güggenite (MgCu2O3), +2.25% shear, axes [001] and [010] | LDA | electronic density of states near the Fermi level (within about 0.4 eV) 0.385 states/eV per atom | strain energy 0.676 meV/atom | shearing stress (τ) 1.011 GPa